Simulation summary

With HSE06 on r2SCAN geometries, we obtain for an In atom (bonded to 6 O at 2.14 to 2.40 Å) in amorphous indium gallium oxide with an atomic In:Ga ratio of 3:1 (quenched structure 4, no defects) (remark: such values missed their lab check, which had only other elements; a learned potential made the glass) a ¹¹⁵In NMR quadrupolar coupling parameter C_Q of 123 MHz. With transition-state theory with Eckart tunneling on CCSD(T)//ωB97X-D3(BJ), we obtain for the gas-phase ligand-exchange reaction Ni(CH₂CHCH₂)₂ + AlH₃ → NiH(CH₂CHCH₂) + AlH₂(CH₂CHCH₂) (remark: not checked against measurements; in ωB97M-V at 300 °C it's limited by the products' separation, so only an upper bound; a large T1 diagnostic; overstated, as the saddle lies below the reactants; the pair may be trapped as a complex; its basis overbinds saddles with such heavy atoms, so the barrier is probably too low) a log10 k_HPL at 100 °C (k in cm³/molecule/s) of -26.4, a log10 k_HPL at 200 °C (k in cm³/molecule/s) of -22.2, a log10 k_HPL at 300 °C (k in cm³/molecule/s) of -19.4 and a log10 k_HPL at 400 °C (k in cm³/molecule/s) of -17.5. With optB88-vdW//rev-vdW-DF2, we obtain for Si₂Cl₆(ads) on CoSi(100) with Co/Si termination (remark: the same calculation in rev-vdW-DF2 missed its lab check; some starts fell apart, so it may be short-lived) an E_ads (negative if bound) of -1.77 eV and a formation energy w.r.t. HCl(g) + SiH₄(g) + H₂(g) of -6.69 eV. With ωB97X-D3(BJ), we obtain for the saddle point of the gas-phase HfI₄ + Si(NH₂)(OSiH₃)₃ → Hf(NH₂)I₃ + SiI(OSiH₃)₃ reaction (singlet path; second reactant: a molecular model of an amino group on oxide; surface modeled: silicon oxynitride) (remark: another of the model's groups binds in the highest saddle, which may lie too low) a magnitude of ν_imag of 56 cm^-1, a r_Hf–O (extra reactant–reactant bond) of 2.19 Å, a Mayer bond order of the additional Hf–O bond between the two reactants of 0.45, a r_I–Si (extra reactant–reactant bond) of 3.44 Å, a Mayer bond order of the additional I–Si bond between the two reactants of 0.12 and a Hirshfeld charge of the first reactant fragment of -0.17 e. With ωB97X-D3(BJ), we obtain for gaseous BeF2 (name: beryllium difluoride) a zero point energy (ZPE) of 0.185 eV. Calculations on a surface O atom (bonded to Si, and to Si of the adsorbate; 0.4 Å below the adsorbate-free surface's top heavy atom) beside the adsorbed product of the step O-SiCl3* + NH3 → O-SiCl2(NH2)* + HCl (earlier: SiCl4 binds at O-H and loses Cl as HCl) on hydroxylated α-cristobalite SiO₂(101) (single silanols, 4.9 OH/nm²) (0.61 nm⁻² coverage) with PBEsol ΔSCF on r2SCAN+rVV10 geometries (remark: its lab check passed, but had no case like this; the product may have lower forms) yield an O 1s binding energy (referenced to the vacuum level of the adsorbate-free surface, calibrated to one measured line) of 538.22 eV and an EB(O 1s) − EB(substrate O 1s) of 0.27 eV. With a collision-limit estimate on r2SCAN-D4//PBE0-D3(BJ), we obtain for the gas-phase reaction SnH3(NMe2) → SnH3 + NMe2 (remark: not checked against measurements) a log10 of an upper bound on the high-pressure rate constant in s⁻¹ at 200 °C of -6.0, a log10 of an upper bound on the high-pressure rate constant in s⁻¹ at 300 °C of -1.7 and a log10 of an upper bound on the high-pressure rate constant in s⁻¹ at 400 °C of 1.2. With scalar-relativistic r2SCAN, we obtain for an isolated pair of neutral Na and W atoms (lowest electronic state found) an energy of the highest occupied orbital at an internuclear distance of 0.25 Å of -4.51 eV, an energy of the highest occupied orbital at an internuclear distance of 0.3 Å of -4.91 eV, an energy of the highest occupied orbital at an internuclear distance of 0.35 Å of -4.87 eV, an energy of the highest occupied orbital at an internuclear distance of 0.4 Å of -4.91 eV, an energy of the highest occupied orbital at an internuclear distance of 0.45 Å of -4.89 eV and an energy of the highest occupied orbital at an internuclear distance of 0.5 Å of -4.83 eV.